With PBEsol+DMFT at 600 K, paramagnetic, we obtain for Mn2O3 (space group R-3) (double counting: following, kelvin: 600) (remark: probably too wide) an E_g (DMFT, paramagnetic) of 2.5 eV. When Mn2O3 (ζ, perovskite, P-1) is measured, the band gap is 0.45 eV (direct).

Calculations on ScCr2Ga (space group Fm-3m) (double counting: following, kelvin: 600) with PBEsol+DMFT at 600 K, paramagnetic yield an E_g (DMFT, paramagnetic) of 0.0 eV, a largest screened local moment along one axis from paramagnetic DMFT of 3.6 Bohr magnetons and a maximum root-mean-square z component of the instantaneous local moment in DMFT of 3.81 Bohr magnetons.

With PBEsol+DMFT at 600 K, paramagnetic, we obtain for Ba2RhO4 (space group I4/mmm) (double counting: following, kelvin: 600) an E_g (DMFT, paramagnetic) of 0.0 eV, a DFT+DMFT mass enhancement factor of 1.5, an electronic specific heat coefficient γ per formula unit from dynamical mean-field theory of 19.4 mJ/(mol K²), a largest screened local moment along one axis from paramagnetic DMFT of 0.4 Bohr magnetons and a maximum root-mean-square z component of the instantaneous local moment in DMFT of 1.37 Bohr magnetons.